First-principles data

We ran HSE06 on r2SCAN geometries on an O atom (bonded to 1 Ga and 2 Zn; 2.94 Å from the defect) at an O vacancy holding one H (charge -1; as H on metal; the missing O was bonded to 2 In and 1 Ga; nearest metals Ga at 2.0 Å, In at 2.6 Å, In at 2.9 Å, Ga at 2.9 Å and Zn at 3.3 Å) in amorphous InGaZnO4 of low density (5.53 g/cm³) (remark: such values missed their lab check; a learned potential made the glass; metals trap two of the electrons, and in HSE06 such forms are almost never as stable as charge +1; the sign means little, as η is near 1) and found that its ¹⁷O NMR quadrupolar coupling parameter C_Q is 3.77 MHz.